{"compound": "Ir(111) (clean surface)", "system": "C atom (in C2H6Si; bonded to 3 H and Si; one of 2 alike) of the adsorbed product of the step SiMe3* → SiMe2* + Me* (earlier: SiMe3(NMe2) dissociates at its bond to NMe2), coverage 0.98 × 10¹⁴ cm⁻²", "method": "RPBE ΔSCF on r2SCAN+rVV10 geometries", "remark": "its lab check passed, but had no case like this; the product may have lower forms", "C 1s core-electron binding energy (CEBE) from E_F on a scale anchored to one measured line [eV]": 283.44}
{"compound": "AlN", "system": "Er-on-Al substitution (Er_Al), defect conc. 1E20/cm³, charge 0", "method": "PBEsol (partly with r2SCAN force constants) + T-matrix and Boltzmann transport", "remark": "the same calculation in r2SCAN missed its lab check", "κ_lat perpendicular to c at 300 K [W m-1 K-1]": 104, "κ_L ∥ c at 300 K [W m-1 K-1]": 108}
{"compound": "gas-phase dissociative ionization e⁻ + C6F5 → C6F4⁺ (SMILES Fc1c#cc(F)c(F)c1F) + F + 2 e⁻", "system": "parent molecule: pentafluorophenyl radical", "method": "B2GP-PLYP-D3(BJ)//ωB97X-D3(BJ)", "remark": "not checked against measurements", "0 K thermochemical threshold energy [eV]": 13.54}
{"compound": "amorphous In-Ga-Zn oxide (In:Ga:Zn = 1:4:1)", "method": "DD-PBE0", "remark": "a learned potential made the glass", "ion-clamped dielectric constant": 3.40}
{"compound": "amorphous SiO2 with 4.1 OH/nm²", "system": "MoCl5 adsorbed on a full inhibitor layer of (3-aminopropyl)triethoxysilane (bound by APTES + H* → SiC7H18NO2* + C2H6O; 1.4 per nm²), 1.45 nm² surface unit cell", "method": "rev-vdW-DF2//r2SCAN+rVV10", "remark": "not checked against measurements; one patch of a glass that a learned potential made; the slab has a lower form", "adsorption energy for molecular (undissociated) adsorption, negative if favorable [eV]": -0.62}
{"compound": "InGaZnO4 in a low-density amorphous state at 4.75 g/cm³", "system": "In atom (bonded to 5 O at 2.09 to 2.16 Å), pristine structure from quench run 6", "method": "DFT (r2SCAN)", "remark": "such values missed their lab check, which had only other elements; a learned potential made the glass", "¹¹⁵In nuclear quadrupole coupling constant (C_Q) [MHz]": 203, "electric-field-gradient (EFG) asymmetry η": 0.89}
{"compound": "bare Ru(0001) slab", "system": "reaction Hthd → thd* + H* (by O-H scission; Hthd = 2,2,6,6-tetramethyl-3,5-heptanedione (enol)), 1.57 nm² surface unit cell", "method": "r2SCAN+rVV10", "remark": "this method missed its lab check on barriers", "barrier height measured from the adsorbed state [eV]": 0.77, "energy of the transition state with respect to the separated reactants [eV]": -1.69}
{"compound": "zincblende SiGe", "system": "Ge vacancy (V_Ge), an ordered alloy, charge -1, spin 1/2, about Cs symmetry, nucleus: Ge with 4 Si at 2.40 to 2.42 Å, 6.26 Å from the atom with the most spin", "method": "hybrid DFT (HSE06)", "remark": "a lower, rearranged state exists; the state is in doubt; the ground state is unsure; the isotropic part lacks core polarization", "⁷³Ge principal hyperfine coupling constant of smallest magnitude [MHz]": -2.32, "⁷³Ge hyperfine principal value A_2 (ordered by magnitude) [MHz]": -2.44, "⁷³Ge A-tensor eigenvalue of largest magnitude [MHz]": -5.08}
{"compound": "Y-doped wurtzite GaN with Y on 16.7% of cation sites", "system": "(0001) film, 0% biaxial strain, Ga40Y8N48 SQS cell, homogeneous polarization switching via the h-BN-like structure", "method": "DFT (LDA)", "remark": "the same calculation in r2SCAN+rVV10 missed its lab check; real films switch at far lower fields", "intrinsic coercive field from the maximum slope of the switching path, forward [MV/cm]": 36.8, "intrinsic E_c from the steepest slope of the path (backward) [MV/cm]": 37.1}
{"compound": "Rh on Ru's site in amorphous Ru70Ta30", "system": "mean over sites", "method": "DFT (r2SCAN)", "remark": "not checked against measurements; a learned potential made the glass; sites were chosen for an easy hop of the host's atom", "dopant–vacancy pair binding energy, adjacent Ru vacancy, positive if attractive [eV]": 0.05, "migration barrier into a neighboring Ru vacancy [eV]": 0.37}
{"compound": "the gas-phase dissociation SiF(OEt)⁻ → SiF⁻ + OEt", "method": "ωB97M-V//ωB97X-D3(BJ)", "remark": "not checked against measurements; a structure keeps a stray imaginary mode; the ion is at best metastable", "D(0 K) [eV]": 4.12}
{"compound": "Sn in place of one Rh atom 2.3 Å below the Al/Rh-terminated RhAl(110) surface", "method": "r2SCAN+rVV10 on rescaled rev-vdW-DF2 geometries", "remark": "the same calculation in rev-vdW-DF2 missed its lab check on pure metals; metastable, as a structure with a displaced host atom lies over 1 eV lower", "substitution energy referenced to solid α-Sn and solid Rh [eV]": 3.62, "E_seg (vs. equivalent site 4.3 Å deep, negative when this site is preferred) [eV]": -1.12}
{"compound": "the gas-phase dissociative electron attachment e⁻ + TaO2H → TaO2⁻ + H", "method": "CCSD(T)//ωB97X-D3(BJ)", "remark": "not checked against measurements", "0 K thermochemical threshold energy [eV]": 0.61}
{"compound": "amorphous HfO2 with 6.7 OH groups/nm²", "system": "C atom (in C3H7Cl2Si; bonded to 2 H, C and Si) of reacted Si(nPr)Cl3 (split into C3H7Cl2Si (on O) and Cl (on Hf)), coverage 0.84 × 10¹⁴ cm⁻²", "method": "HSE06 ΔSCF on r2SCAN+rVV10 geometries", "remark": "not checked against measurements; one small patch, and a learned potential made the glass; other products may be lower", "core-level C 1s binding-energy shift (relative to C bonded to 2 H, C and Si in gaseous Si(nPr)Cl3) [eV]": -1.68}
{"compound": "the gas-phase reaction SbMe2(OiPr) → SbMe2 + OiPr", "method": "a collision-limit estimate on CCSD(T)//PBE0-D3(BJ)", "remark": "not checked against measurements", "maximum possible log10 k∞ at 200 °C, k∞ in s⁻¹": -14.4, "maximum possible log10 k∞ at 300 °C, k∞ in s⁻¹": -8.5, "maximum possible log10 k∞ at 400 °C, k∞ in s⁻¹": -4.4}
{"compound": "gaseous Mo(CO)(NO)", "system": "name: carbonyl(nitrosyl)molybdenum", "method": "PBE0-D3(BJ)//ωB97X-D3(BJ)", "remark": "not checked against measurements; the double hybrid and the other functionals disagree; a ground state's spin is unsure", "electron affinity at the fixed neutral geometry [eV]": 1.17, "EA_ad [eV]": 1.21}
{"compound": "the gas-phase reaction InH2(NHMe) → InH + MeNH2", "method": "transition-state theory on ωB97M-V//PBE0-D3(BJ)", "remark": "not checked against measurements", "log10 of the high-pressure-limit unimolecular rate constant k∞ in s⁻¹ at 200 °C": -10.1, "log10 of the high-pressure-limit unimolecular rate constant k∞ in s⁻¹ at 300 °C": -6.0, "log10 of the high-pressure-limit unimolecular rate constant k∞ in s⁻¹ at 400 °C": -3.1}
{"compound": "gas-phase ion-pair formation e⁻ + SnMe3(CH2Ph) → SnMe3⁺ + CH2Ph⁻ + e⁻", "method": "PBE0-D3(BJ)//ωB97X-D3(BJ)", "remark": "not checked against measurements", "0 K thermochemical threshold energy [eV]": 7.91}
{"compound": "CoSi2", "system": "(132) surface, fluorite structure, unreconstructed, terrace ending in a whole Si-Co-Si layer, vicinal to (111), lowest-energy edge termination in PBEsol at midway chemical potentials, whose least coordinated atom is Si with 5 neighbours, with 1 more Si atom per period than the crystal and its terraces would have", "method": "LDA on rescaled PBEsol geometries", "remark": "not checked against measurements", "surface energy per unit area (chemical potentials midway between the pure elements' limits) [J/m^2]": 2.1}
{"compound": "gas-phase reaction SbMe2(nPr) → SbMe2 + nPr", "method": "a collision-limit estimate on CCSD(T)//PBE0-D3(BJ)", "remark": "not checked against measurements", "maximum possible log10 k∞ at 200 °C, k∞ in s⁻¹": -7.0, "maximum possible log10 k∞ at 300 °C, k∞ in s⁻¹": -2.4, "maximum possible log10 k∞ at 400 °C, k∞ in s⁻¹": 0.9}
{"compound": "Al-terminated RuAl(100) with an adlayer of Al(CH3)", "system": "1.07 nm² surface supercell", "method": "optB88-vdW//rev-vdW-DF2", "remark": "not checked against measurements; at best metastable in rev-vdW-DF2", "E_form per adsorbate (mean, 11.2 nm⁻², reference states Al(s), CH4(g), H2(g)) [eV]": 0.70}
{"compound": "the reaction AlH(acac)* → Al(acac)* + H* on Cu(111)", "system": "acac: acetylacetonate", "method": "rev-vdW-DF2", "remark": "this method missed its lab check", "E_TS − E_IS, with the adsorbed reactant as initial state [eV]": 0.21}
{"compound": "substitutional Cl on the Ni site 3.8 Å below the Ni-terminated δ-Ni2Si(100) surface", "system": "off-site relaxation of Cl, indices for a cell with b < a < c", "method": "rev-vdW-DF2", "h_Cl above the clean-surface top atomic plane [Å]": -2.24, "distance of Cl from the ideal lattice position [Å]": 1.54, "distance from the chlorine atom to its nearest nickel neighbor [Å]": 2.19, "distance from the chlorine atom to its nearest silicon neighbor [Å]": 2.60, "net Bader charge of Cl [e]": -0.61, "largest shift in a host atom's position [Å]": 0.96}
{"compound": "gas-phase dissociation TiCl2(NMe2)⁻ → TiCl(NMe2)⁻ + Cl", "method": "ωB97M-V//ωB97X-D3(BJ)", "remark": "not checked against measurements; a ground state's spin is unsure", "D(0 K) [eV]": 5.33}